* Fe6Ga2C in P4/mmm: r2SCAN ratio of the second-greatest to the greatest of the three principal plasma energies 1, share of sunlight that a flat surface absorbs 46 %, transmittance of daylight through a film 10 nm thick 25 %, plasmonic quality −ε1/ε2 at 633 nm 0.00, reflectance at 633 nm 53 %, contrast of the reflectance between polarisations at 633 nm 3 points
* Lu5Ge3 in P63/mcm: r2SCAN ratio of the second-greatest to the greatest of the three principal plasma energies 0.91, share of sunlight that a flat surface absorbs 52 %, transmittance of daylight through a film 10 nm thick 23 %, plasmonic quality −ε1/ε2 at 250 nm 0.00, reflectance at 250 nm 36 %, contrast of the reflectance between polarisations at 250 nm 6 points
* WTaB in P4/mbm: r2SCAN ratio of the second-greatest to the greatest of the three principal plasma energies 0.93, share of sunlight that a flat surface absorbs 43 %, transmittance of daylight through a film 10 nm thick 23 %, plasmonic quality −ε1/ε2 at 633 nm 0.00, reflectance at 633 nm 49 %, contrast of the reflectance between polarisations at 633 nm 7 points
* Ti6Sn2O in I4/mmm: r2SCAN ratio of the second-greatest to the greatest of the three principal plasma energies 0.81, share of sunlight that a flat surface absorbs 44 %, transmittance of daylight through a film 200 nm thick 0.00 %, plasmonic quality −ε1/ε2 at 555 nm 0.08, reflectance at 555 nm 52 %, contrast of the reflectance between polarisations at 555 nm 1 points
* TiCu2Te3 in C2/m: r2SCAN+rVV10 (remark: only rough, in a semimetal) ratio of the second-greatest to the greatest of the three principal plasma energies 0.40
* FeMoTa4 in P-3m1: r2SCAN ratio of the second-greatest to the greatest of the three principal plasma energies 0.92, share of sunlight that a flat surface absorbs 33 %, transmittance of daylight through a film 10 nm thick 17 %, plasmonic quality −ε1/ε2 at 633 nm 0.26, reflectance at 633 nm 64 %, contrast of the reflectance between polarisations at 633 nm 1 points
* Ni2SrSi in Pmmn: r2SCAN+rVV10 ratio of the second-greatest to the greatest of the three principal plasma energies 0.99, share of sunlight that a flat surface absorbs 44 %, transmittance of daylight through a film 10 nm thick 32.2 %
* BiU2ON in I-4m2: r2SCAN ratio of the second-greatest to the greatest of the three principal plasma energies 1, share of sunlight that a flat surface absorbs 57 %, transmittance of daylight through a film 200 nm thick 0.00 %, plasmonic quality −ε1/ε2 at 555 nm 0.00, reflectance at 555 nm 39 %, contrast of the reflectance between polarisations at 555 nm 6 points
* L10 GaMn: r2SCAN+rVV10 ratio of the second-greatest to the greatest of the three principal plasma energies 0.69, share of sunlight that a flat surface absorbs 45 %, transmittance of daylight through a film 10 nm thick 27 %, plasmonic quality −ε1/ε2 at 633 nm 0.00, reflectance at 633 nm 49 %, contrast of the reflectance between polarisations at 633 nm 2 points
* Ti3Ge in I-4: r2SCAN ratio of the second-greatest to the greatest of the three principal plasma energies 0.67, share of sunlight that a flat surface absorbs 45 %, transmittance of daylight through a film 10 nm thick 25 %, plasmonic quality −ε1/ε2 at 633 nm 0.00, reflectance at 633 nm 52 %, contrast of the reflectance between polarisations at 633 nm 1 points
* Ga2Mn6C in P4/mmm: r2SCAN ratio of the second-greatest to the greatest of the three principal plasma energies 1, share of sunlight that a flat surface absorbs 48 %, transmittance of daylight through a film 10 nm thick 26 %, plasmonic quality −ε1/ε2 at 633 nm 0.00, reflectance at 633 nm 49 %, contrast of the reflectance between polarisations at 633 nm 11 points
* AuAgTe4 in P2/c: r2SCAN+rVV10 (remark: only rough, in a semimetal) ratio of the second-greatest to the greatest of the three principal plasma energies 0.97
* MgPt7 in Fm-3m: r2SCAN ratio of the second-greatest to the greatest of the three principal plasma energies 1, share of sunlight that a flat surface absorbs 21 %, transmittance of daylight through a film 10 nm thick 25 %, plasmonic quality −ε1/ε2 at 532 nm 1.13, reflectance at 532 nm 73 %, contrast of the reflectance between polarisations at 532 nm 0 points
* Hf3InN2 in P6_3/mmc: r2SCAN ratio of the second-greatest to the greatest of the three principal plasma energies 1, share of sunlight that a flat surface absorbs 42 %, transmittance of daylight through a film 200 nm thick 0.00 %, plasmonic quality −ε1/ε2 at 555 nm 0.40, reflectance at 555 nm 62 %, contrast of the reflectance between polarisations at 555 nm 4 points
* CaPdPb in P-62m: r2SCAN ratio of the second-greatest to the greatest of the three principal plasma energies 0.78, share of sunlight that a flat surface absorbs 43 %, transmittance of daylight through a film 10 nm thick 24 %, plasmonic quality −ε1/ε2 at 300 nm 0.1733, reflectance at 300 nm 43 %, contrast of the reflectance between polarisations at 300 nm 5 points
* Pr2TeS in R3m: r2SCAN+rVV10 (remark: only rough, in a semimetal) ratio of the second-greatest to the greatest of the three principal plasma energies 1
* PtBaGe in P2_13: r2SCAN ratio of the second-greatest to the greatest of the three principal plasma energies 1, share of sunlight that a flat surface absorbs 53 %, transmittance of daylight through a film 10 nm thick 31 %, plasmonic quality −ε1/ε2 at 633 nm 0.00, reflectance at 633 nm 41 %, contrast of the reflectance between polarisations at 633 nm 0 points
* SnSr3Li in Cmcm: r2SCAN+rVV10 ratio of the second-greatest to the greatest of the three principal plasma energies 0.92, share of sunlight that a flat surface absorbs 52 %, transmittance of daylight through a film 10 nm thick 41 %, plasmonic quality −ε1/ε2 at 633 nm 0.11, reflectance at 633 nm 47 %, contrast of the reflectance between polarisations at 633 nm 3 points
* 1T'-tantalum ditelluride in C2/m: r2SCAN+D4 ratio of the second-greatest to the greatest of the three principal plasma energies 0.43, share of sunlight that a flat surface absorbs 57 %
* Sc2CO in R-3m: r2SCAN (remark: only rough, in a semimetal) ratio of the second-greatest to the greatest of the three principal plasma energies 1
* Al2Mo3GeSi3 in C2: r2SCAN+rVV10 ratio of the second-greatest to the greatest of the three principal plasma energies 0.64, share of sunlight that a flat surface absorbs 54 %, transmittance of daylight through a film 10 nm thick 22 %, plasmonic quality −ε1/ε2 at 633 nm 0.00, reflectance at 633 nm 47 %, contrast of the reflectance between polarisations at 633 nm 3 points
* MnVS3 in P-1, wavelength: 633, thickness: 10: r2SCAN (remark: only rough, in a semimetal) ratio of the second-greatest to the greatest of the three principal plasma energies 0.65
* Zn5Fe4 in I4/mmm: r2SCAN ratio of the second-greatest to the greatest of the three principal plasma energies 0.91, share of sunlight that a flat surface absorbs 35 %, transmittance of daylight through a film 10 nm thick 28 %, plasmonic quality −ε1/ε2 at 633 nm 0.30, reflectance at 633 nm 57 %, contrast of the reflectance between polarisations at 633 nm 6 points
* BaGe in Cmcm: r2SCAN ratio of the second-greatest to the greatest of the three principal plasma energies 0.69, share of sunlight that a flat surface absorbs 60 %, transmittance of daylight through a film 10 nm thick 33 %, plasmonic quality −ε1/ε2 at 633 nm 0.00, reflectance at 633 nm 40 %, contrast of the reflectance between polarisations at 633 nm 8 points